First-principles data

With r2SCAN meta-GGA, we obtain for Co at the Pt position (site 1 of 3) in Sr2Pt4Ga3As (No. 21) (1/12 substitution) an energy of substitution of 1.73 eV. With r2SCAN meta-GGA, we obtain for a neutral Sb vacancy in Al7P4Sb3 (No. 146) (42-atom supercell) a net magnetic moment of the simulation cell (spin only) of 1 μB and a maximum spin magnetic moment on a single atom of 0.124 μB. With HLE16, we obtain for Cl substituting for Se (site 3 of 3) in Pb4SnS2Se3 (R3m) (1 in 12) a theoretical largest E_g near the Fermi energy of 1.213 eV and a theoretical highest occupied to lowest unoccupied eigenvalue gap of 0.000 eV. Calculations on a slab model of the (110) surface of HfFeRhAl (thickness: approx. 9 Å) with r2SCAN meta-GGA yield a total magnetic moment per atom of 0.24 μB/atom. Calculations on CoIrIn4 (No. 97) with PBEsol+DMFT yield a maximum dynamically screened moment of a d shell in the paramagnetic state of 0.387 μB, a highest instantaneous on-site magnetic moment of the d electrons of 1.440 μB and a quasiparticle mass enhancement factor m*/m_b of 1.363. With HISS, we obtain for a two-dimensional crystal of RhSbS3 (No. 11) (3L) a theoretical bandgap of 1.13 eV. Calculations on a (110)-oriented TiNi2Sn surface (No. 225) (6.4 Å thick film) with HSE06 hybrid DFT (remark: doubtful: it includes the strain energy of another functional's geometry) yield a specific surface energy of 1.77 J m-2. With r²SCAN+rVV10, we obtain for Y2Ni2Ga (Immm) an electronic density of states near the Fermi level (within about 0.2 eV) of 0.620 states/eV per atom.